Computed values

HSE run on monoclinic BaCF (C2/m) finished: computed maximum bandgap in the neighbourhood of the Fermi energy = 4.649 eV, computed HOMO-LUMO energy gap ΔEHL = 4.649 eV
GGA-PBEsol run on tetragonal FrAlGe(100) (P4/nmm), 10.8 Å thick film (remark: doubtful: the average over energy may be far from the value at the Fermi level itself, and can even change the other way) finished: density of states within about 0.2 eV of the Fermi energy = 0.229 states/eV per atom
GGA-PBEsol run on AuCu4Sn3 (Pmm2), neutral Sn vacancy (site 1 of 3), 32-atom cell finished: density of states within about 0.4 eV of the Fermi energy = 0.424 states/eV per atom
r²SCAN run on tetragonal La3Fe2N3P2(100) (I4/mmm), 5.6 Å thick film (remark: doubtful: the cells may differ in a second way, such as a distortion that only some of them made, so their differences needn't come from the stated change) finished: workfunction = 2.65 eV
SOGGA run on tetragonal Ba4AgIn(101) (P4/mmm), 15.9 Å thick film finished: density of states within about 0.2 eV of the Fermi energy = 1.173 states/eV per atom
GGA-PBEsol run on C54 RuAl2(100), 8.2 Å thick film finished: workfunction = 4.63 eV
r²SCAN run on tetragonal ScZrSe (P4/nmm) finished: formation energy = -1.17 eV per atom
optB88-vdW run on orthorhombic Pt2Ni3GeSi3 (Amm2) (remark: doubtful: it includes the strain energy of another functional's geometry) finished: formation energy = -0.29 eV per atom
HISS run on rhombohedral MgCdZn4S6 (R3), Ga substituting for Cd (GaCd), 1 of 4 replaced (remark: doubtful: the cell isn't fully relaxed) finished: computed maximum bandgap in the neighbourhood of the Fermi energy = 2.862 eV, computed HOMO-LUMO energy gap ΔEHL = 0.645 eV, total spin magnetic moment of the cell = 1 μB, maximum local spin moment = 0.285 μB
HSE run on orthorhombic Nb2CuSi2(100) (Immm), 3.7 Å thick film finished: workfunction = 4.12 eV
r2SCAN+SOC run on TaNbMo2 (Cmm2) finished: density of states within about 0.2 eV of the Fermi energy = 0.680 states/eV per atom, ⟨vF⟩ = 5.843 10⁵ m/s
GGA-PBEsol run on monoclinic La2Ni2O5 (C2/c), P substituting for O (PO) (4-fold site), 1 of 20 replaced finished: density of states within about 0.4 eV of the Fermi energy = 0.293 states/eV per atom, spin polarization near the Fermi level = -3.86 %, total spin magnetic moment of the cell = 0.972 μB, maximum local spin moment = 0.238 μB
N12 run on monoclinic ordered GaP0.125As0.875 (Cm), Si substituting for Ga (SiGa) (site 2 of 8), 1 of 16 replaced (remark: doubtful) finished: substitution energy = 1.29 eV
SevenNet-l3i5 (machine-learned potential) run on tetragonal Cr2TeO6(001) (P4_2/mnm), 13.7 Å thick film finished: surface energy γ = 1.92 J/m²
MACE-MPA-0 (machine-learned potential) run on RbMoPO5Cl (P4/nmm), (100) surface, 9.7 Å film finished: surface energy γ = 0.36 J/m²
r2SCAN-L run on tetragonal TaCo4Al5(101) (P4/mmm), 11.1 Å thick film finished: computed band-gap energy = 0.00 eV
PBEsol+D3(BJ) run on BaGe2As2 (P42mc), Te substituting for As, 1 in 16 (remark: doubtful: it includes the strain energy of another functional's geometry) finished: substitution energy = 0.05 eV
r²SCAN run on cubic MgSc3N (Pm-3m), neutral N-site vacancy (VN), 35-atom supercell, referenced to the pure elements finished: formation enthalpy = 4.63 eV
GGA-PBEsol run on tetragonal ordered HgSe0.5Te0.5(110) (I-42d), 6.7 Å thick film finished: E_vac − E_VBM = 5.09 eV
DFT-LDA run on SrIn2Bi, (100) film, about 10 Å thick (on the ordered crystal's own axes) (remark: doubtful) finished: density of states within about 0.2 eV of the Fermi energy = 0.495 states/eV per atom
DFT-LDA run on orthorhombic Ir2Rh(001) (Immm), 16.2 Å thick film finished: workfunction = 4.87 eV
r²SCAN run on Ir3RhSi4 (Pm), In substituting for Si (site 3 of 4), 1 in 16 finished: density of states within about 0.4 eV of the Fermi energy = 0.355 states/eV per atom
GGA-PBEsol run on tetragonal AgCuIn2Se4(100) (I-42m), 5.9 Å thick film finished: surface energy γ = 0.77 J/m²
r²SCAN run on hexagonal TiAg2 (P6/mmm) finished: density of states within about 0.2 eV of the Fermi energy = 0.796 states/eV per atom, ⟨vF⟩ = 4.042 10⁵ m/s
HSE run on rhombohedral ordered ScAs0.5Sb0.5 (R-3m), Sn substituting for Sb (SnSb), 1 of 7 replaced (remark: doubtful: it includes the strain energy of another functional's geometry) finished: substitution energy = 1.44 eV
GGA-PBEsol run on UNi2Si2 (Fmmm), Ge substituting for Si, 1 in 12 finished: density of states within about 0.4 eV of the Fermi energy = 1.531 states/eV per atom, spin polarization near the Fermi level = 0.57 %, total spin magnetic moment of the cell = 0.221 μB, maximum local spin moment = 1.601 μB
HSEsol run on TiMoReS6 (Cm), sheet, 2 layers finished: workfunction = 5.67 eV
r²SCAN run on Ti4NbCN4 (I4/mmm), neutral N vacancy (next to 6 Ti), 50-atom cell finished: average nearest-neighbor outward relaxation at the defect site = 0.097 angstrom, maximum atomic displacement in the host lattice = 0.110 angstrom
r²SCAN run on orthorhombic ZrGe(010) (Cmcm), 20.1 Å thick film finished: nearest-neighbor distance averaged over all atoms = 2.725 angstrom, slab thickness d between the centres of the outermost atoms = 17.90 angstrom, shortest interatomic distance d_min = 2.665 angstrom
GGA-PBEsol run on Zn4SnGeO8 (I-4m2), Sb substituting for Zn, 1 in 8 finished: unit-cell parameter a = 6.035 angstrom, c lattice constant = 8.989 angstrom, ⟨d⟩ from the doped site to its 6 NNs = 2.231 angstrom, change in cell volume per atom = 6.280 %
DFT-LDA run on chalcopyrite ZnGeSb2 (I-42d), Sn substituting for Sb (SnSb), 1 of 16 replaced (remark: doubtful: it includes the strain energy of another functional's geometry) finished: substitution energy = 0.37 eV
GGA-PBEsol run on MgCd2S2Se (Imm2), (100) surface, 8.3 Å film finished: E_vac − E_CBM = 4.16 eV